Computed values

| Compound | Space group | System | Theory | Remark | Result |
|---|---|---|---|---|---|
| YRhSb | F-43m, No. 216 | - | vdW-DF2 | - | DOS within ~0.4 eV of E$_F$ 0.952 states/eV per atom |
| LaZrCu(100) surface | Cmcm, No. 63 | 10.1 Å slab | r2SCAN+SOC | - | work function Φ 3.27 eV |
| Zr2VTe6 | C2/m | - | PBEsol+DMFT | - | largest paramagnetic-state d-shell local moment at long times 1.860 Bohr magnetons; largest instantaneous d-shell magnetic moment 2.432 Bohr magnetons; effective mass enhancement 2.809 |
| ordered InAs$_{0.2}$Sb$_{0.8}$(11-20) surface | R-3m, No. 166 | 8.4 Å slab | rev-vdW-DF2 | - | work function Φ 4.66 eV |
| Sc$_2$InGa$_2$N$_5$ | C2/m, No. 12 | - | PBEsol | - | frequency of the lowest Γ-point optical mode (negative values denote imaginary frequencies) -63.81 cm-1; orientationally averaged electronic relative permittivity ε$_r$,∞ 9.322; isotropically averaged refractive index n(λ → ∞) 3.053 |
| PtPd$_2$Te$_3$Se$_3$ | - | neutral selenium vacancy in a sheet, 36-atom simulation cell, with respect to the elemental phases | HSE06 | - | energy of formation 1.20 eV |
| Ti5Co4Cu | P4/mmm | - | r2SCAN+rVV10 | - | magnetic moment per atom 0.27 μ_B/atom |
| TaNb2VN4 | P3m1 | - | r2SCAN | - | bulk modulus 338 GPa |
| Ca$_2$Pd(10-10) surface | P-62m, No. 189 | 6.8 Å slab | HSE03+SOC | doubtful: this k-mesh is coarse for a metal | E$_{vac}$ − E$_{CBM}$ 2.80 eV |
| W$_4$S$_6$TeSe | Pm, No. 6 | - | optB88-vdW | doubtful: it includes the strain energy of another functional's geometry | formation energy referenced to the P2/m phases of W$_2$S$_3$Se and W$_2$S$_3$Te 2.866 meV/atom |
| AuSbTe | C2/m, No. 12 | - | HSEsol+SOC | - | computed electronic band gap 0.00 eV |
| TiTa$_2$V$_3$C$_3$ | P3m1, No. 156 | iron replacing vanadium (site 1 of 3), 1-in-12 replacement | PBEsol | - | DOS within ~0.4 eV of E$_F$ 0.636 states/eV per atom |